formula & space group & system & method & remark & energy relative to the P4mm phase [meV per atom] \\
\hline
cubic lead titanium oxide & Pm-3m & started as Pm-3m & LDA & doubtful: it includes the strain energy of another functional's geometry & -6.57 \\
rhombohedral barium titanium oxide & R3m & - & rigid-ion Morse (force field) & - & 0.00 \\